DFT results

Formula & Space group & System & Theory & Remark & Result \\
\hline
Sr2Ca2AsBiO & I4mm & - & HLE17 & doubtful & reciprocal of the direction-averaged inverse hole effective mass 0.362 m_0 \\
Nb5W2 & R-3m & on the lattice of V5W2 & r²SCAN & - & density of states within about 0.2 eV of the Fermi energy 0.658 states/eV per atom; polycrystalline shear modulus in the Voigt-Reuss-Hill approximation 115.4 GPa; Hill Young's modulus E_H 318.5 GPa; elastic stiffness constant C11 580.1 GPa; elastic stiffness constant C12 374.6 GPa; elastic stiffness constant C13 363.9 GPa \\
Co4NiCu5 & Cm & +2.4% biaxial strain in the (100) plane & GGA-PBEsol & - & length of lattice vector a 8.966 Å; lattice constant b 2.509 Å; lattice constant c 9.929 Å; ρ 9.106 g/cm3; average nearest-neighbor distance 2.413 Å; shortest Ni–neighbor distance in the first coordination shell 2.421 Å \\
Zr3Ni4Ge2Si2 & Immm & (010) biaxial strain, ε = +1% & HSE & - & density of states within about 0.4 eV of the Fermi energy 0.277 states/eV per atom; total energy per atom referenced to zero strain 3.161 meV/atom; average of the two in-plane principal stresses (tension taken as positive) 3.324 GPa \\
Sr2AgO2I & R-3m & - & r²SCAN & - & ΔH_f -2.11 eV/atom \\
PtCo3Ni & R3m & under uniaxial strain of -0.75% in the [010] direction & r²SCAN & - & net magnetic moment μ 1.31 μ_B/atom \\
Cs2HfF4Br2 & C2/m & (001) biaxial strain, ε = +2% & r²SCAN & - & volume 28.9 A^3/atom \\
Nb7Cu & I4/mmm & - & GFN1-xTB (tight binding) & - & bulk modulus K 97 GPa \\
U2TlSe6 & Immm & +3.6% biaxial strain in the (001) plane, other dimensions held & LDA & - & density of states within about 0.2 eV of the Fermi energy 1.865 states/eV per atom; DOS spin polarization near E_F 93.03 %; maximum spin magnetic moment on a single atom 1.717 μB \\
Ba5Mg6 & P-6m2 & - & GGA-PBEsol & without LO-TO splitting & top zone-centre optical mode 248 cm-1 \\
zinc metagermanate ilmenite & - & - & rigid-ion Morse (force field) & - & volume 9.7 A^3/atom \\
Pd5Zn3 & Cmmm & - & GGA-PBEsol & - & volume 14.0 A^3/atom \\